{"compound": "zinc-blende SiGe", "space_group": "F-43m", "system": "vacancy of Si next to interstitial H, an ordered alloy, charge 0, spin 1/2, about Cs symmetry, nucleus: H with 1 Ge at 1.54 Å, part of the defect, 2.82 Å from the atom with the most spin", "method": "r2SCAN on HSE06 geometries", "isotropic ¹H hyperfine coupling a [MHz]": 1.14, "axial ¹H hyperfine coupling b (A∥ = a + 2b) [MHz]": 2.86, "net spin on the atom (in its Voronoi cell) [electrons]": 0.037}
{"compound": "HfZrO4", "space_group": "Pc", "system": "interstitial H next to interstitial O, polar orthorhombic phase, Hf and Zr in alternate (001) planes, charge 0, spin 1/2, about C1 symmetry, nucleus: H with 1 O at 0.99 Å and 1 Zr at 2.27 Å, part of the defect, 3.2 Å from the atom with the most spin", "method": "PBEsol on HSE06 geometries", "remark": "this charge is never the stable one", "isotropic ¹H hyperfine coupling a [MHz]": 4.90, "axial ¹H hyperfine coupling b (A∥ = a + 2b) [MHz]": 2.44, "net spin on the atom (in its Voronoi cell) [electrons]": 0.004}
{"compound": "hexagonal boron nitride", "system": "Hᵢ-Hᵢ, at the measured lattice, charge +1, spin 1/2, about Cs symmetry, nucleus: H with 1 B at 1.34 Å, part of the defect and with the most spin", "method": "HSE06", "remark": "this charge is never the stable one", "isotropic ¹H hyperfine coupling a [MHz]": 739, "axial ¹H hyperfine coupling b (A∥ = a + 2b) [MHz]": 11.6, "net spin on the atom (in its Voronoi cell) [electrons]": 0.343, "net s spin on the atom (in its PAW sphere) [electrons]": 0.195, "net p spin on the atom (in its PAW sphere) [electrons]": 0.005}
{"compound": "α-aluminium oxide", "system": "Hᵢ-Mg_Al, charge +1, spin 1/2, about C1 symmetry, nucleus: H with 1 O at 0.99 Å, part of the defect, 2.35 Å from the atom with the most spin", "method": "DD-PBE0 on HSE06 geometries", "remark": "this charge is never the stable one", "isotropic ¹H hyperfine coupling a [MHz]": 0.29, "axial ¹H hyperfine coupling b (A∥ = a + 2b) [MHz]": 4.85, "net spin on the atom (in its Voronoi cell) [electrons]": 0.000}
{"compound": "baddeleyite-type hafnium dioxide", "system": "Hᵢ-Sn_Hf, charge 0, spin 1/2, about C1 symmetry, nucleus: H with 1 O at 0.97 Å and 1 Hf at 2.38 Å, part of the defect, 2.67 Å from the atom with the most spin", "method": "PBEsol on HSE06 geometries", "remark": "this charge is never the stable one", "isotropic ¹H hyperfine coupling a [MHz]": -2.56, "axial ¹H hyperfine coupling b (A∥ = a + 2b) [MHz]": 3.22, "net spin on the atom (in its Voronoi cell) [electrons]": 0.004}
{"compound": "aluminium nitride", "system": "Nᵢ-Hᵢ, charge -1, spin 1/2, about Cs symmetry, nucleus: H with 1 N at 1.01 Å, part of the defect, 2.81 Å from the atom with the most spin", "method": "DD-PBE0 on HSE06 geometries", "remark": "this charge is never the stable one", "isotropic ¹H hyperfine coupling a [MHz]": 75.1, "axial ¹H hyperfine coupling b (A∥ = a + 2b) [MHz]": -7.49, "net spin on the atom (in its Voronoi cell) [electrons]": 0.060}
{"compound": "hafnon (hafnium(IV) silicate)", "system": "Hᵢ defect, charge 0, spin 1/2, about C2 symmetry, nucleus: H with 2 Si at 1.91 Å and 4 O at 1.92 to 2.04 Å, part of the defect and with the most spin", "method": "DD-PBE0 on HSE06 geometries", "remark": "this charge is never the stable one", "isotropic ¹H hyperfine coupling a [MHz]": 1245, "axial ¹H hyperfine coupling b (A∥ = a + 2b) [MHz]": -6.02, "net spin on the atom (in its Voronoi cell) [electrons]": 0.597}
{"compound": "alpha-quartz silicon(IV) oxide", "system": "Hᵢ-As_Si, charge +1, spin 1/2, about C1 symmetry, nucleus: H with 1 O at 0.99 Å, part of the defect, 2.73 Å from the atom with the most spin", "method": "PBEsol on HSE06 geometries", "remark": "this charge is never the stable one", "isotropic ¹H hyperfine coupling a [MHz]": 8.73, "axial ¹H hyperfine coupling b (A∥ = a + 2b) [MHz]": 9.29, "net spin on the atom (in its Voronoi cell) [electrons]": 0.016}
{"compound": "elemental silicon", "system": "Hᵢ-Ag_Si, charge -1, spin 1/2, about Cs symmetry, nucleus: H with 1 Si at 1.55 Å and 1 Ag at 1.76 Å, part of the defect, 2.92 Å from the atom with the most spin", "method": "PBEsol on HSE06 geometries", "remark": "not fully relaxed", "isotropic ¹H hyperfine coupling a [MHz]": -1.59, "axial ¹H hyperfine coupling b (A∥ = a + 2b) [MHz]": -1.17, "net spin on the atom (in its Voronoi cell) [electrons]": 0.020}
{"compound": "3C-SiC", "space_group": "F-43m", "system": "interstitial H, 3C polytype, charge 0, spin 1/2, about Cs symmetry, nucleus: H with 1 C at 1.08 Å and 1 Si at 1.66 Å, part of the defect, 1.66 Å from the atom with the most spin", "method": "PBEsol on HSE06 geometries", "remark": "this charge is never the stable one; the cell is far too small for this state", "isotropic ¹H hyperfine coupling a [MHz]": -2.00, "axial ¹H hyperfine coupling b (A∥ = a + 2b) [MHz]": 3.04, "net spin on the atom (in its Voronoi cell) [electrons]": 0.013}
{"compound": "disilicon dinitride oxide", "space_group": "Cmc2₁", "system": "Hᵢ-Va_N, charge +1, spin 1/2, about C1 symmetry, nucleus: H with 1 Si at 1.55 Å, part of the defect, 2.35 Å from the atom with the most spin", "method": "DD-PBE0 on HSE06 geometries", "remark": "this charge is never the stable one", "isotropic ¹H hyperfine coupling a [MHz]": 91.1, "axial ¹H hyperfine coupling b (A∥ = a + 2b) [MHz]": 21.9, "net spin on the atom (in its Voronoi cell) [electrons]": 0.208}
{"compound": "β-trisilicon tetranitride", "space_group": "P6₃/m", "system": "Hᵢ-Ti_Si, charge -2, spin 1/2, about Cs symmetry, nucleus: H with 2 Si at 1.75 Å and 1 Ti at 1.78 Å, part of the defect, 1.78 Å from the atom with the most spin", "method": "DD-PBE0 on HSE06 geometries", "isotropic ¹H hyperfine coupling a [MHz]": -15.6, "axial ¹H hyperfine coupling b (A∥ = a + 2b) [MHz]": 11.0, "net spin on the atom (in its Voronoi cell) [electrons]": 0.013}
{"compound": "monoclinic ZrO2", "space_group": "P21/c", "system": "interstitial H next to interstitial H, charge +1, spin 1/2, about C1 symmetry, nucleus: H with 1 O at 0.98 Å and 1 Zr at 2.39 Å, part of the defect, 3.12 Å from the atom with the most spin", "method": "HSE06", "remark": "this charge is never the stable one", "isotropic ¹H hyperfine coupling a [MHz]": 0.45, "axial ¹H hyperfine coupling b (A∥ = a + 2b) [MHz]": 1.35, "net spin on the atom (in its Voronoi cell) [electrons]": 0.004}
{"compound": "gallium monoarsenide", "system": "Hᵢ defect, charge 0, spin 1/2, about C3v symmetry, nucleus: H with 1 Ga at 1.68 Å and 1 As at 1.71 Å, part of the defect, 1.71 Å from the atom with the most spin", "method": "DD-PBE0 on HSE06 geometries", "remark": "this charge is never the stable one", "isotropic ¹H hyperfine coupling a [MHz]": 18.9, "axial ¹H hyperfine coupling b (A∥ = a + 2b) [MHz]": 14.9, "net spin on the atom (in its Voronoi cell) [electrons]": 0.134}
{"compound": "gallium mononitride", "system": "Hᵢ-Fe_Ga, charge +1, spin 5/2, about C3v symmetry, nucleus: H with 1 N at 1.01 Å and 1 Fe at 2.04 Å, part of the defect, 2.04 Å from the atom with the most spin", "method": "DD-PBE0 on HSE06 geometries", "isotropic ¹H hyperfine coupling a [MHz]": -2.09, "axial ¹H hyperfine coupling b (A∥ = a + 2b) [MHz]": 8.70, "net spin on the atom (in its Voronoi cell) [electrons]": 0.036}
{"compound": "magnesium monoxide", "system": "Hᵢ-Hᵢ, charge -1, spin 1/2, about D2h symmetry, nucleus: H with 1 H at 1.21 Å and 4 Mg at 1.76 to 2.04 Å, part of the defect and with the most spin, mean of 2 alike", "method": "PBEsol on HSE06 geometries", "remark": "this charge is never the stable one", "isotropic ¹H hyperfine coupling a [MHz]": 543, "axial ¹H hyperfine coupling b (A∥ = a + 2b) [MHz]": 3.64, "net spin on the atom (in its Voronoi cell) [electrons]": 0.308}